Computed values

Compound; Space group; System; Method; Remark; Directionally averaged hole effective mass (harmonic mean) [m₀]
C3H20N4O10; Fmm2; at 3 GPa; r²SCAN+D3(BJ); doubtful; 5.098